Simulation summary

| Formula | Symmetry | Case | Method | Remark | Result |
|---|---|---|---|---|---|
| cubic SrTiO$_3$ | Pm$\bar{3}$m | $\mathrm{Ir_{Sr}}$, substitution level 1/8 | AM05 | doubtful: the cell's symmetry or starting geometry may have kept it from a lower structure | total spin moment per cell 3.001 μ_B; maximum site-projected spin moment 2.343 μ_B |
| Hg$_3$Zn$_2$Te$_5$ | Cm | $\mathrm{Bi_{Te}}$ (site 4 of 5), substitution level 1/15 | r2SCAN | - | length of lattice vector a 7.814 Å; lattice constant b 4.516 Å; unit cell dimension c 18.68 Å; average distance from the dopant site to its 4 nearest neighbors 2.722 Å; ΔV/V (per-atom volumes) 0.076 % |
| B19 MoRh | Pmma | (1 0 0) surface, d$_{slab}$ = 11.0 Å | r2SCAN | - | specific surface energy 2.51 J/m² |
| Zr$_2$FeSi$_2$ | C2/m | - | PBEsol | - | bulk modulus K 169 GPa |